First-principles data

A C atom (in a molecule with no bond to the surface; bonded to 3 C) of intact adsorbed benzaldehyde on amorphous SiO2 with 4.1 OH groups/nm² (θ = 0.69 nm⁻²) was studied in HSE06 ΔSCF on r2SCAN+rVV10 geometries (remark: its lab check passed, but had no case like this; one small patch, and a learned potential made the glass; the surface is metastable, as it has a lower form; at best metastable, as a reacted form is lower), where its C 1s BE (vs. E_vac of the adsorbate-free surface, one-point calibration to experiment) equals 290.75 eV.

Within rev-vdW-DF2//r2SCAN+rVV10, the reaction O(surface) + Cl2(g) → 2 Cl(surface) + 1/2 O2(g) on reconstructed clean β-Ga2O3(010) surface after replacement of 2.9 O atoms per nm² with 2 Cl each (periodic surface cell, 1.37 nm² in area) (remark: not checked against measurements; a rebuilt layer, which a real surface needn't reach) is found to have a coverage-averaged reaction energy, 0 → this coverage of -1.40 eV.

the gas-phase reaction Ta(SiH3)Cl4 → TaCl4 + SiH3 was studied in a collision-limit estimate on ωB97M(2)//PBE0-D3(BJ) (remark: not checked against measurements), where its maximum possible log10 k∞ at 200 °C, k∞ in s⁻¹ equals -3.2, its maximum possible log10 k∞ at 300 °C, k∞ in s⁻¹ equals 0.4 and its maximum possible log10 k∞ at 400 °C, k∞ in s⁻¹ equals 2.9.

CsCl-type LaMg (at the r2SCAN equilibrium geometry) was studied in HSE06 + Boltzmann transport with a constant mean free path (remark: the same calculation in r2SCAN missed its lab check), where its ordinary Hall coefficient R0 in the weak-field limit at 295 K (negative for electron-like carriers) equals -0.772 ×10⁻¹⁰ m³/C.

Within r2SCAN+rVV10, the reaction BuSH → SBu* + H* (by S-H scission; BuSH = butanethiol) on bare CoSi2(111) slab with a Si-Co-Si top trilayer (1.10 nm² of surface per supercell) (remark: this method missed its lab check on barriers) is found to have a barrier height measured from the adsorbed state of 0.44 eV and a saddle-point energy relative to the isolated reactants of -0.86 eV.

Within DFT-r2SCAN, an O atom (of a hydroxyl; neighbours Ga at 2.00 Å (which has 5 O), Zn at 2.04 Å (5 O), In at 2.31 Å (5 O); H at 0.972 Å; 0.97 Å from the defect) at interstitial H (charge -1; as a hydroxyl; nearest metals Ga at 2.3 Å, Ga at 2.4 Å, Zn at 2.4 Å, In at 2.6 Å and Zn at 2.7 Å) in amorphous InGaZnO4 (remark: not checked against measurements; a learned potential made the glass; it may ionize in a larger cell; metals trap two of the electrons, and in HSE06 such forms are almost never as stable as charge +1; includes a lasting rearrangement of the glass; without the cell's charged background, about 0.2 eV higher per unit of positive charge; with the core hole its sign may differ) is found to have an initial-state contribution to the O 1s binding energy shift from the average over O atoms in the defect-free film of 0.48 eV and an initial-state O 1s core-level binding energy shift relative to the same atom in the defect-free structure of 1.06 eV.

Within ωB97M-V//ωB97X-D3(BJ), the reaction MoH2Cl(g) + e⁻ → MoH2⁻(g) + Cl(g) (remark: not checked against measurements) is found to have a thermodynamic energy threshold E_thr at 0 K of 2.96 eV.

substitutional Ta on Al sites at the Σ3 (112)[1-10] STGB in CsCl-structured NiAl (with 1.24 solute atoms per square nanometre) was studied in DFT-r2SCAN, where its minimum Ta–Ni separation equals 2.47 Å, its minimum Ta–Al separation equals 2.87 Å and its segregation-induced normal expansion of the grain boundary, relative to the undecorated boundary equals 0.03 Å.

Within r2SCAN with semicore states, a Zn atom (bonded to 4 O at 1.87 to 2.00 Å) in amorphous gallium-zinc oxide (1:2 Ga:Zn) (sample 2, generated by quenching, no defect introduced) (remark: such values missed their lab check; a learned potential made the glass) is found to have a ⁶⁷Zn NMR quadrupolar coupling parameter C_Q of -17.3 MHz.

a short-circuited IrO2(100)/Hf0.5Zr0.5O2(001)/IrO2(100) capacitor with a polar Pca2_1 film and O-terminated electrodes (8 cation planes thick, ordered alloy, rutile IrO2 strained to fit the film, abrupt single-domain model, polarization counted from cubic fluorite) was studied in PBEsol with a finer k-mesh on r2SCAN+rVV10 geometries (remark: the same calculation in HSE06 missed its lab check; the film became distorted at an interface), where its EC − EF at the interface that the polarisation points away from equals 3.05 eV, its conduction-band offset from the electrode Fermi level (P toward the interface) equals 1.44 eV, its hole barrier height for polarization directed away from the interface equals 0.97 eV and its EF − EV at the interface that the polarisation points towards equals 2.59 eV.

Ge on Ga's site next to a vacancy of Ga in wurtzite GaN (P63mc) (charge -1, spin 1/2, about Cs symmetry, nucleus: Ga with 4 N at 1.95 to 1.96 Å, 2.94 Å from the atom with the most spin) was studied in PBEsol on HSE06 geometries, where its ⁶⁹Ga nuclear quadrupole coupling eQV_zz/h equals 4.55 MHz and its ∫(ρ↑ − ρ↓) dV over the atom's Voronoi cell equals -0.001 electrons.

the surface reaction Al(CH3)Cl_ads → Al(CH3)_ads + Cl_ads on Al3Sc(111), Al/Sc termination was studied in harmonic transition-state theory on rev-vdW-DF2 (remark: this method missed its lab check on barriers), where its log10 kf(200 °C) in s⁻¹ equals 10.8, its log10 kf(300 °C) in s⁻¹ equals 11.2, its log10 kf(400 °C) in s⁻¹ equals 11.4 and its log₁₀(k_−1/s⁻¹), reverse step, per site with θ = 1 for each reacting adsorbate, T = 300 °C equals 11.2.

The reaction HfCp2Me2 → Hf(C5H5)2Me* + Me* (HfCp2Me2 = bis(cyclopentadienyl)dimethylhafnium) on amorphous Al2O3 with 7.2 OH/nm² (1.11 nm² of surface per supercell) was studied in optB88-vdW//r2SCAN+rVV10 (remark: r2SCAN+rVV10 missed its lab check on barriers; one patch of a glass that a learned potential made; other bonds change too; the slab has a lower form), where its saddle-point energy relative to the isolated reactants equals 0.17 eV.

Within r2SCAN+rVV10, the reaction 1/2 O2(g) → O(surface) on RuAl(110) surface carrying 4.0 adsorbed oxygen atoms per nm², with no adsorbates beforehand (periodic surface cell, 1.00 nm² in area) (remark: this method missed its lab check; r2SCAN+rVV10's magnetism here may be an artefact; this coverage is unstable against its neighbours, or a lower structure was missed) is found to have a coverage-averaged reaction energy, 0 → this coverage of -3.30 eV and an avg. reaction energy, initial coverage 1.0 nm⁻², final coverage as stated of -3.31 eV.

Within PBE0-D3(BJ)//ωB97X-D3(BJ), gaseous Zn(CF3)2 (name: bis(trifluoromethyl)zinc) is found to have a vertical ionization potential of 10.91 eV.

Within DFT-HSE06, the Ge vacancy in α-quartz germanium oxide (No. 152) (charge -3, spin 1/2, about C1 symmetry, nucleus: O with 2 Ge at 1.74 to 1.75 Å, 2.95 Å from the atom with the most spin) (remark: this charge is never the stable one) is found to have a PAW-sphere p spin population of the atom of 0.009 electrons.

Within r2SCAN+rVV10, the band of the antisymmetric Ge-H stretch of GeH3 bonded to Ge (4 modes per cell) at the reacting site after the step Ge2H6(g) → GeH3* + GeH3* (at neighbouring atoms of two dimers in one row (bare Ge and bare Ge)) on Si(001)-2×1 with all other surface sites capped by H (computational cell 2.4 nm² in area) (remark: the product may have lower forms) is found to have a lowest harmonic normal-mode frequency within the band of 2134 1/cm, a position of the band's highest-lying mode in the harmonic approximation of 2150 1/cm, an ω_harm for an E-field along the surface normal of 2149 1/cm and a harmonic wavenumber for an electric field parallel to the surface of 2140 1/cm.

the electron-impact fragmentation of IrCl(CO)2 gas into the cation Ir(CO)2⁺ and the atomic anion Cl⁻ was studied in PBE0-D3(BJ)//ωB97X-D3(BJ) (remark: not checked against measurements; a ground state's spin is unsure), where its thermodynamic energy threshold E_thr at 0 K equals 8.93 eV.

a single Sb adatom on Co(0001) was studied in transition-state theory on RPBE (remark: the same calculation in r2SCAN+rVV10 missed its lab check on barriers; only a scale, as the barrier is under 3 kT), where its rate constant k_hop(25 °C) per path, easiest direction equals 3.1e+11 s⁻¹, its rate constant k_hop(100 °C) per path, easiest direction equals 4e+11 s⁻¹, its rate constant k_hop(250 °C) per path, easiest direction equals 5.4e+11 s⁻¹ and its rate constant k_hop(400 °C) per path, easiest direction equals 6.4e+11 s⁻¹.

Within DFT-r2SCAN, the Si-terminated (111) surface of fluorite NiSi2 after random deposition of 15.9 O atoms/nm² and annealing (sample mean, N = 2, first interlayer spacing as cut 0.78 Å to the next (Ni) layer, 151 Å² per surface cell) is found to have a mean Si-O bond length between added atoms and substrate of 1.65 Å.

Within r2SCAN+rVV10, a free-standing (110) film of 8 cation layers cut from monoclinic (P21/c) ZrO2 (with 3 H2O taken up on each face per 39 Å² cell) (remark: not checked against measurements) is found to have an average bond length d_avg of surface O coordinated to 3 metal atoms of 2.10 Å, an average Bader charge of surface O_3c of -1.31 e, an average M–OH bond length for surface OH coordinated to 1 cation of 2.12 Å, a mean net Bader charge of OH attached to 1 cation at the surface of -0.70 e, a mean d(M–OH) for surface OH bonded to 2 cations of 2.17 Å and an average Bader charge of surface OH bonded to 2 cations of -0.69 e.

gaseous SbCl2I (name: dichloroiodoantimony) was studied in ωB97M-V without VV10//ωB97X-D3(BJ), where its μ equals 2.21 D.

Within DFT-r2SCAN, a S substitutional on O in bixbyite indium sesquioxide (total magnetic moment 1 μB for q = +1 and 0 μB for q = 0) (remark: one charge is never the lowest (negative U)) is found to have a configuration coordinate displacement ΔQ for the +1/0 transition of 2.90 amu^½ Å and a largest shift in atomic position between the relaxed +1 and 0 charge states of 0.25 Å.

a 3-atom Cu cluster on bare NiSi(010), in the setting Pnma, whose b is the shortest axis (minimum-energy geometry found, adsorbate–surface reaction allowed) was studied in r2SCAN+rVV10 (remark: this method missed its lab check; it reacts with the surface, and a lower structure may well be missing; the thin slab distorts; the surface is metastable, as it has a lower form), where its energy per atom to break the cluster up completely into isolated adatoms on the surface equals 0.05 eV, its energy per atom above the bulk-metal reference equals -0.17 eV and its Eb = (E_slab + n E_atom − E_cluster/slab)/n equals 4.31 eV.

CCHCHC on Ru(0001) with 2.0 preadsorbed CN per nm² (slab area 1.02 × 10⁻¹⁴ cm² per cell) was studied in RPBE//rev-vdW-DF2 (remark: the same calculation in rev-vdW-DF2 missed its lab check on clean surfaces), where its formation energy w.r.t. CH4(g) + H2(g) equals 4.94 eV and its change in adsorption energy relative to the clean surface (positive = weaker binding) equals 0.14 eV.

HfO2 with the monoclinic P21/c structure, Ga acceptors on 18.8% of the cation sublattice, O-site vacancies (4.69%) providing charge compensation (fully relaxed, single Hf26Ga6O61 SQS) was studied in r2SCAN+rVV10, where its mean Z* of Ga equals 3.38 e, its mean Z* of Hf equals 5.02 e and its mean Z* of O equals -2.47 e.

Within DFT-r2SCAN, a Ga atom (bonded to 4 O; 2.96 Å from the defect) at interstitial H (charge -1; as H on metal; nearest metals Ga at 1.6 Å, Ga at 2.2 Å, Ga at 3.0 Å, Zn at 3.1 Å and Zn at 3.3 Å) in amorphous Ga-Zn oxide (Ga:Zn = 1:1) (remark: not checked against measurements; a learned potential made the glass; usually not the lowest form at this charge; without the cell's charged background, about 0.2 eV higher per unit of positive charge; with the core hole its sign may differ) is found to have an initial-state contribution to the Ga 1s binding energy shift from the average over Ga atoms in the defect-free film of -0.38 eV and an initial-state Ga 1s core-level binding energy shift relative to the same atom in the defect-free structure of -0.45 eV.

trisilylamine adsorbed on hydroxylated monoclinic HfO2(-111), with 2.3 terminal OH and 2.3 bridging OH per nm² (coverage 0.76 per nm², intact) was studied in HSE06-D3//r2SCAN+rVV10 (remark: not checked against measurements), where its E_slab+ads − E_slab − E_ads,free equals -1.69 eV.

Ga2NiY (No. 63) (structure optimized with r2SCAN, axes chosen so that b > c > a) was studied in r2SCAN + Boltzmann transport with a constant relaxation time (remark: this method missed its lab check on Hall coefficients for a constant mean free path; so anisotropic that a polycrystal's value can lie far from the mean), where its ordinary Hall coefficient R0 at 295 K in a weak field parallel to a (negative for electron-like carriers) equals 0.768 ×10⁻¹⁰ m³/C, its initial slope dρ_H/dB of the ordinary Hall resistivity for B ∥ b at 295 K (negative if electron-like) equals 2.83 ×10⁻¹⁰ m³/C, its low-field ordinary Hall coefficient RH at 295 K for B ∥ c equals 3.77 ×10⁻¹⁰ m³/C and its directional mean of the ordinary Hall coefficient for ωcτ ≪ 1 at 295 K (RH < 0 for electrons) equals 2.46 ×10⁻¹⁰ m³/C.

substrate-free 1L 2H-MoSe2 with one Na adatom was studied in rev-vdW-DF2, where its q at EF = E_VBM + Eg/2 equals 1 e.

Within harmonic transition-state theory on r2SCAN+rVV10//rev-vdW-DF2, the elementary step Mo(C6H6)(CO)3* → Mo(C6H6)(CO)2* + CO* on Mo(110) at an O precoverage of 11.4 nm⁻² (slab area 1.75 × 10⁻¹⁴ cm² per cell) (remark: the same calculation in rev-vdW-DF2 missed its lab check on clean surfaces' barriers; the layer has a lower arrangement that the search missed; the layer rearranges into a higher form than its reference, and a lower one may exist) is found to have a log10 of the reactive sticking probability at 300 °C, assuming no blocking by the layer of 0.0.

Within DFT-r2SCAN, an O atom (bonded to 3 In and 1 Ga at 1.95 to 2.22 Å) in amorphous phase of In-Ga-Zn-O with 1:2:1 cation stoichiometry (sample 3, generated by quenching, no defect introduced) (remark: such values missed their lab check; a learned potential made the glass) is found to have an electric quadrupole coupling constant C_Q of the O-17 nucleus of 1.58 MHz and an asymmetry ηQ of the quadrupole coupling tensor of 0.34.